Simulation summary

crystal & space group & case & method & remark & surface energy γ [J m-2] & observed \\
\hline
In$_{2}$NP & #156 & (11$\bar{2}$0) face, 7.6 Å slab & GGA-PBE & - & 0.43 & - \\
AlCu$_{2}$Au & #47 & (110) face, 8.8 Å slab & MACE-MPA-0 (machine-learned potential) & - & 0.83 & - \\
Pr & Fm-3m & (111) surface, 5.2 Å film & CHGNet 0.3.0 (machine-learned potential) & - & 0.47 & - \\
ordered Hf$_{0.5}$Zr$_{0.5}$O$_{2}$ & #65 & (010) face, 10.4 Å slab & WC & doubtful: it includes the strain energy of another functional's geometry & 1.24 & - \\
hafnium(III) nitride (HfN) & #194 & (10$\bar{1}$0) face, 8.1 Å slab & SevenNet-0 (machine-learned potential) & - & 1.95 & - \\
Ta2O5 & Pmmn & (010) surface, 6.5 Å film & MACE-MPA-0 (machine-learned potential) & - & 0.70 & - \\
fluorite-type SrCl2 & Fm-3m & (111) surface, 4.0 Å film & PBE+D4 & - & 0.27 & - \\
orthorhombic tungsten monophosphide & - & (100) face, 8.5 Å slab & r²SCAN & doubtful: it includes the strain energy of another functional's geometry & 2.40 & - \\
IrCoNiSi6 & P3m1 & (11-20) surface, 3.9 Å film & LDA & doubtful: it includes the strain energy of another functional's geometry & 1.85 & - \\
AgNi & #187 & (11$\bar{2}$0) face, 9.6 Å slab & EAM (force field) & - & 1.15 & - \\
zinc tin antimonide (ZnSnSb$_{2}$) & #122 & (110) face, 4.4 Å slab & GGA-PBE & doubtful: it includes the strain energy of another functional's geometry & 0.37 & - \\
FeSi-type cobalt monosilicide & - & (001) face, 8.9 Å slab & SCAN & doubtful: it includes the strain energy of another functional's geometry & 2.23 & - \\
alpha-Ti & P63/mmc & (0001) surface, 13.9 Å film & r²SCAN & doubtful: it includes the strain energy of another functional's geometry & 2.20 & Ti (P63/mmc): mean surface energy = 1.7 J/m² \\
IrNbSi & #62 & (001) face, 10.9 Å slab & PW91 & doubtful: it includes the strain energy of another functional's geometry & 2.71 & - \\
Zr$_{2}$HfN$_{3}$ & #12 & (100) face, 20.6 Å slab & GGA-PBE & - & 1.40 & - \\
BTaO4 & I41/amd & (110) surface, 8.8 Å film & GGA-PBEsol & - & 1.71 & - \\
Al$_{6}$NiPt$_{3}$ & #156 & (11$\bar{2}$0) face, 4.2 Å slab & GGA-PBEsol & - & 1.67 & - \\
orthorhombic palladium monosilicide & - & (001) face, 9.1 Å slab & r²SCAN+rVV10+SOC & doubtful: it includes the strain energy of another functional's geometry & 1.96 & - \\
L10 PdNi & P4/mmm & (110) surface, 7.5 Å film & r²SCAN & doubtful: it includes the strain energy of another functional's geometry & 1.92 & - \\
GaAl3As3Bi & R3m & (11-20) surface, 4.1 Å film & GGA-PBEsol & - & 0.50 & - \\
ordered Sn$_{0.5}$Ge$_{0.5}$O$_{2}$ & #65 & (100) face, 6.5 Å slab & GGA-PBEsol & - & 1.00 & - \\
AlRu$_{2}$Ta & #123 & (110) face, 4.4 Å slab & PET-OMAD-S (machine-learned potential) & - & 2.46 & - \\
ordered NiGe$_{0.5}$Si$_{0.5}$ & #11 & (010) face, 5.1 Å slab & PET-OMat-S (machine-learned potential) & - & 1.47 & - \\
RbO & #71 & (100) face, 12.5 Å slab & r²SCAN & - & 0.45 & - \\